DFT results

Task: estimate the r2SCAN+rVV10 result for melt-quenched amorphous Sn-Ge-In-Ga-O (cation ratio Sn:Ge:In:Ga = 31:28:22:19) (remark: a learned potential made the glass).
Answer: electronic dielectric constant 3.86 and static dielectric constant 12.5

Task: estimate the r2SCAN+rVV10 result for melt-quenched amorphous Si-P-B-Al-O (cation ratio Si:P:B:Al = 64:20:9:7) (remark: a learned potential made the glass).
Answer: electronic dielectric constant 2.20 and static dielectric constant 4.15

Q: What does r2SCAN+rVV10 give for melt-quenched amorphous Hf-Al-Zr-O (cation ratio Hf:Al:Zr = 39:32:29) (remark: a learned potential made the glass)?
A: The electronic dielectric constant is 4.06 and the static dielectric constant is 17.7.

Task: estimate the r2SCAN+rVV10 result for melt-quenched amorphous La-Sr-Zr-Hf-O (cation ratio La:Sr:Zr:Hf = 40:35:17:8) (remark: a learned potential made the glass).
Answer: electronic dielectric constant 3.93 and static dielectric constant 21.0

Task: estimate the r2SCAN+rVV10 result for melt-quenched amorphous silicon-selenium (27 at.% Si and 73 at.% Se) (remark: a learned potential made the glass).
Answer: electronic dielectric constant 4.71 and static dielectric constant 5.78

Q: What does r2SCAN+rVV10 give for melt-quenched amorphous Ta/Si-doped ZrO2 (9 cation % Ta and 6 cation % Si) (remark: a learned potential made the glass)?
A: The electronic dielectric constant is 4.67 and the static dielectric constant is 22.9.

Q: What does r2SCAN+rVV10 give for melt-quenched amorphous Si-Al-P-O (cation ratio Si:Al:P = 54:31:15) (remark: a learned potential made the glass)?
A: The electronic dielectric constant is 2.23 and the static dielectric constant is 4.39.

Task: estimate the r2SCAN+rVV10 result for melt-quenched amorphous Si25.7Al6.3Mg5.5Ca4.6O31.8N26.1 (remark: a learned potential made the glass).
Answer: electronic dielectric constant 3.18 and static dielectric constant 8.69

Q: What does r2SCAN+rVV10 give for melt-quenched amorphous Hf29.3Lu6.4Al4.4O29.9N29.9 (remark: a learned potential made the glass)?
A: The electronic dielectric constant is 5.65 and the static dielectric constant is 25.7.

Task: estimate the r2SCAN+rVV10 result for melt-quenched amorphous Al-La-Ba-O (cation ratio Al:La:Ba = 49:34:17) (remark: a learned potential made the glass).
Answer: electronic dielectric constant 3.38 and static dielectric constant 15.5

Q: What does r2SCAN+rVV10 give for melt-quenched amorphous germanium-silicon-tellurium-selenium (22 at.% Ge, 14 at.% Si, 12 at.% Te and 52 at.% Se) (remark: a learned potential made the glass)?
A: The electronic dielectric constant is 6.98 and the static dielectric constant is 10.8.

Q: What does r2SCAN+rVV10 give for melt-quenched amorphous ITO (In:Sn = 52:48) (remark: a learned potential made the glass)?
A: The electronic dielectric constant is 4.39 and the static dielectric constant is 16.2.

Q: What does r2SCAN+rVV10 give for melt-quenched amorphous Si-Ge-Al-B-O (cation ratio Si:Ge:Al:B = 46:29:13:12) (remark: a learned potential made the glass)?
A: The electronic dielectric constant is 2.38 and the static dielectric constant is 5.02.

Task: estimate the r2SCAN+rVV10 result for melt-quenched amorphous IGO (In:Ga = 62:38) (remark: a learned potential made the glass).
Answer: electronic dielectric constant 4.20 and static dielectric constant 15.1

Task: estimate the r2SCAN+rVV10 result for melt-quenched amorphous Al13.3Mg12.4Si12Zr6.6O27.8N27.8 (remark: a learned potential made the glass).
Answer: electronic dielectric constant 3.81 and static dielectric constant 11.8

Task: estimate the r2SCAN+rVV10 result for amorphous Sn44In36W20 oxide (remark: a learned potential made the glass).
Answer: electronic dielectric constant 4.19 and static dielectric constant 14.3

Q: What does r2SCAN+rVV10 give for melt-quenched amorphous In-Zn-Mg-Ga-O (cation ratio In:Zn:Mg:Ga = 56:20:19:5) (remark: a learned potential made the glass)?
A: The electronic dielectric constant is 4.19 and the static dielectric constant is 14.3.

Q: What does r2SCAN+rVV10 give for melt-quenched amorphous Si40.3Zr2.1O2.9N54.7 (remark: a learned potential made the glass)?
A: The electronic dielectric constant is 4.28 and the static dielectric constant is 9.26.

Task: estimate the r2SCAN+rVV10 result for melt-quenched amorphous Hf-Nb-Y-O (cation ratio Hf:Nb:Y = 59:29:12) (remark: a learned potential made the glass).
Answer: electronic dielectric constant 4.50 and static dielectric constant 21.4

Q: What does r2SCAN+rVV10 give for melt-quenched amorphous Hf15.6Zr12.4Y7.4O59.4N5.2 (remark: a learned potential made the glass)?
A: The electronic dielectric constant is 4.65 and the static dielectric constant is 23.0.

Q: What does r2SCAN+rVV10 give for melt-quenched amorphous IZO (Zn:In = 74:26) (remark: a learned potential made the glass)?
A: The electronic dielectric constant is 4.49 and the static dielectric constant is 14.5.

Q: What does r2SCAN+rVV10 give for amorphous Y36Zr35La29 oxide (remark: a learned potential made the glass)?
A: The electronic dielectric constant is 4.27 and the static dielectric constant is 22.5.

Q: What does r2SCAN+rVV10 give for amorphous In78Al13Mg9 oxide (remark: a learned potential made the glass)?
A: The electronic dielectric constant is 4.13 and the static dielectric constant is 14.6.

Q: What does r2SCAN+rVV10 give for melt-quenched amorphous Al-Sc-Hf-O (cation ratio Al:Sc:Hf = 59:34:7) (remark: a learned potential made the glass)?
A: The electronic dielectric constant is 3.48 and the static dielectric constant is 13.1.

Q: What does r2SCAN+rVV10 give for amorphous Si77Zr15B8 oxynitride with 55% N (remark: a learned potential made the glass)?
A: The electronic dielectric constant is 3.67 and the static dielectric constant is 8.59.

Task: estimate the r2SCAN+rVV10 result for amorphous Al53Hf47 oxynitride with 42% N (remark: a learned potential made the glass).
Answer: electronic dielectric constant 4.63 and static dielectric constant 17.8

Q: What does r2SCAN+rVV10 give for melt-quenched amorphous IZO (In:Zn = 50:50) (remark: a learned potential made the glass)?
A: The electronic dielectric constant is 4.51 and the static dielectric constant is 14.2.

Task: estimate the r2SCAN+rVV10 result for melt-quenched amorphous Al33.6Si10O28.2N28.2 (remark: a learned potential made the glass).
Answer: electronic dielectric constant 3.53 and static dielectric constant 9.34

Q: What does r2SCAN+rVV10 give for amorphous Bi55Zr23Ta22 oxide (remark: a learned potential made the glass)?
A: The electronic dielectric constant is 4.89 and the static dielectric constant is 27.9.

Task: estimate the r2SCAN+rVV10 result for melt-quenched amorphous Si-La-Ti-O (cation ratio Si:La:Ti = 55:25:20) (remark: a learned potential made the glass).
Answer: electronic dielectric constant 3.15 and static dielectric constant 10.6

Task: estimate the r2SCAN+rVV10 result for melt-quenched amorphous Si25.3Al6.2Mg5.4B4.6O31.6N26.9 (remark: a learned potential made the glass).
Answer: electronic dielectric constant 3.06 and static dielectric constant 7.13

Q: What does r2SCAN+rVV10 give for amorphous H48Si30C17N5 at 2.214 g/cm³ (remark: a learned potential made the glass)?
A: The electronic dielectric constant is 4.97 and the static dielectric constant is 7.81.